{"compound": "Pb3ZrSn2O9", "space_group": "No. 123", "method": "MACE-MPA-0 (machine-learned potential)", "remark": "without LO-TO splitting", "ω_max(Γ) [cm^-1]": 703}